Zn$_{2}$GeSiAs$_{4}$ in I-42m, No. 121; r²SCAN; mean phonon frequency: 194 cm-1; Debye temperature of the mean phonon frequency: 372 K; widest phonon gap: 83 cm-1; zero point energy: 36.1 meV/atom; isochoric specific heat at 298 K: 0.345 J/(g K)
MgZnF4 in Pnc2; r²SCAN; energy above hull: 6 meV/atom; cohesive energy: 4.32 eV/atom; density: 4.16 g/cm³